Computed values

Calculations on tetragonal Fe$_{6}$ZnGe (iron zinc germanide) (P4/mmm) ((001) biaxial strain, ε = +0.8%) with DFT-r2SCAN (remark: without LO-TO splitting) yield a maximum zone-center phonon frequency (no LO-TO splitting) of 308 cm^-1.
Calculations on monoclinic LuH$_{2}$Se$_{2}$Cl (P2$_{1}$/m) with MGGAC (remark: doubtful) yield a hole conductivity effective mass (directional harmonic mean) of 0.713 m0.
With DFT-PBEsol, we obtain for tetragonal LuNi$_{2}$Si$_{2}$ (lutetium nickel silicide) (I4/mmm) (uniaxially strained by -2% along [100]) a minimum optical phonon frequency ω$_{min}$ at the Γ point (imaginary modes negative) of 142.5 cm^-1.
Calculations on TiSiO4 (Cmmm) with DFT-PBEsol yield a calculated minimum direct band gap of 1.078 eV.
Calculations on tetragonal intermetallic BaAu$_{2}$Sn$_{2}$ (I4/mmm) (shear strain of +4.5% between the [110] and [001] directions) with DFT-HSE06 yield a calculated E$_{g}$ of 0.0 eV.
With DFT-r2SCAN, we obtain for Lu2Pb2O7 (Fd-3m) a ΔH$_{f}$ of -2.3 eV atom⁻¹.
With HISS, we obtain for monoclinic Ba$_{2}$SrZn$_{3}$O$_{6}$ (barium strontium zinc oxide) (C2) a B$_{0}$ of 100 GPa.
With DFT-PBEsol, we obtain for tetragonal intermetallic ScPd$_{5}$Al$_{4}$ (P4/mmm) a N(E) within ~0.2 eV of E$_{F}$ of 0.431 states/eV per atom.
With PET-OMAD-S (machine-learned potential), we obtain for hexagonal ZrAuGe (zirconium gold germanide) (P$\bar{6}$m2) a C44 of 63.22 GPa, a highest Γ-point phonon frequency of the simulation cell of 224.7 cm^-1, a ν (Hill average) of 0.344, a longitudinal sound velocity v$_{l}$ (polycrystalline) of 4.194 km/s, a transverse elastic wave velocity in the polycrystal of 2.044 km/s and a Debye temperature (elastic) of 260.9 K.
Calculations on hcp Co (shear strain of +4.5% between the [1$\bar{1}$00] and [0001] directions) with DFT (LDA) yield a net magnetization of 1.6 Bohr magnetons per atom. In the lab, unstrained Co (P63/mmc) shows a saturation moment per atom of 1.7 μB (0 K).
Calculations on trigonal Mg$_{2}$Zn$_{2}$S$_{3}$Se (P3m1) (uniaxially strained by -1% along [11$\bar{2}$0]) with DFT-r2SCAN (remark: without LO-TO splitting) yield a maximum zone-center phonon frequency (no LO-TO splitting) of 392 cm^-1.
Calculations on monoclinic In$_{4}$Al$_{3}$P$_{6}$As (Cm) with DFT (LDA) yield a calculated E$_{g}$ of 1.3 eV.
Calculations on orthorhombic WHfSi$_{2}$ (tungsten hafnium silicide) (Imm2) with HISS yield a N(E) within ~0.2 eV of E$_{F}$ of 0.301 states/eV per atom and a mean Fermi speed of 6.569 10⁵ m/s.
Calculations on CsZn2 (Imma) (in the unit cell of CsHg2) with r²SCAN+SOC yield a N(E) within ~0.2 eV of E$_{F}$ of 0.543 states/eV per atom.
With PET-MAD-S 1.6+D3(BJ) (machine-learned potential), we obtain for trigonal AlSiP (P3m1) ((0001) biaxial strain, ε = -1.5%) an elastic strain energy of 5.466 meV per atom and a mean in-plane normal stress in the tension-positive convention of -2.984 GPa.
Calculations on orthorhombic intermetallic W$_{2}$Nb (Cmmm) with r²SCAN+D3(BJ) yield a calculated E$_{g}$ of 0.0 eV.
Calculations on monoclinic Ba$_{2}$MgCdZn$_{2}$Se$_{6}$ (C2/m) ((010) biaxial strain, ε = +1.6%) with DFT-r2SCAN yield a minimum optical phonon frequency ω$_{min}$ at the Γ point (imaginary modes negative) of 37.69 cm^-1, an average high-frequency dielectric constant of 5.917 and an orientationally averaged refractive index in the long-wavelength limit of 2.433.
Calculations on tetragonal ZnIn$_{2}$Se$_{4}$ (zinc indium selenide) (P$\bar{4}$2m) with DFT-r2SCAN (remark: without LO-TO splitting) yield a maximum zone-center phonon frequency (no LO-TO splitting) of 213 cm^-1.
With ωB97X, we obtain for double perovskite Sr$_{2}$AlTaO$_{6}$ (Fm$\bar{3}$m) (uniaxially strained by -1.2% along [001]) a calculated minimum direct band gap of 10.37 eV, an elastic strain energy of 1.386 meV per atom and a stress along the uniaxial loading direction (positive for tension) of -2.987 GPa.
Calculations on In6N4PAs (P3m1) with PET-OMAD-S (machine-learned potential) yield a Hill-averaged shear modulus G$_{H}$ of 31.85 GPa, a polycrystalline Young's modulus (Hill) of 85.71 GPa, a C11 of 130.0 GPa, a C12 of 73.61 GPa, a C13 of 65.89 GPa and a C33 of 165.8 GPa.
Calculations on monoclinic AgBiO$_{2}$ (silver bismuth oxide) (C2/m) with DFT-HSE06 yield a ρ of 7.585 g/cm3, an average nearest-neighbour interatomic distance of 2.074 Å, a lattice constant a of 12.57 Å, a b-axis lattice constant of 3.533 Å, a length of lattice vector c of 6.936 Å and an angle between the a and c axes of the conventional cell of 97.60 deg.
With DFT-r2SCAN, we obtain for tetragonal Sn$_{2}$SiGeO$_{8}$ (I$\bar{4}$m2) an ε(0) of 14.
Calculations on orthorhombic YLuRu$_{4}$Ge$_{2}$Si$_{2}$ (Amm2) with DFT-HSE06 yield a ΔH$_{f}$ of -0.9 eV atom⁻¹.
With DFT-HSE06, we obtain for AlInSi2O7 (C2) a ΔH$_{f}$ of -2.6 eV atom⁻¹.
Calculations on hexagonal intermetallic Ru$_{2}$Co (P6$_{3}$/mmc) (in the Fe$_{2}$Co lattice) with DFT-r2SCAN yield a net magnetization of 0.6 Bohr magnetons per atom.
Calculations on rhombohedral CaMgTe$_{2}$ (calcium magnesium telluride) (R$\bar{3}$m) with DFT-PBEsol yield an ε(0) of 16.
With DFT-HSE06, we obtain for MgHgZn3S5 (R3m) a calculated E$_{g}$ of 2.0 eV.
Calculations on tetragonal NaHg$_{2}$GaTe$_{4}$ (sodium mercury gallium telluride) (I$\bar{4}$2m) with DFT (LDA) (remark: doubtful: it includes the strain energy of another functional's geometry) yield a ΔH$_{f}$ of -0.3 eV atom⁻¹.
Calculations on orthorhombic intermetallic Ti$_{2}$Ru (Cmcm) with rev-vdW-DF2 (remark: doubtful: it includes the strain energy of another functional's geometry) yield a ΔH$_{f}$ of -0.5 eV atom⁻¹.
With GFN1-xTB (tight binding), we obtain for tetragonal AlB$_{4}$N$_{5}$ (I$\bar{4}$) ((001) biaxial strain, ε = +4.5%) a V/N of 7 Å3/atom.
With DFT-HSE06, we obtain for rhombohedral Ga$_{4}$Al$_{3}$N$_{7}$ (gallium aluminum nitride) (R3m) a calculated E$_{g}$ of 3.1 eV.
With DFT-r2SCAN, we obtain for Ni2CuAl5 (Pm) a ΔH$_{f}$ of -0.3 eV atom⁻¹.